Simulation summary

According to r2SCAN meta-GGA, cubic Pt₇Cu [#225] (under uniaxial strain of -2% in the [111] direction) has an electronic DOS in a window of about ±0.2 eV centered on the Fermi energy of 1.166 states/eV per atom, an energy relative to the unstrained structure of 4.790 meV per atom and a uniaxial stress (+ tensile, − compressive) of -5.239 GPa.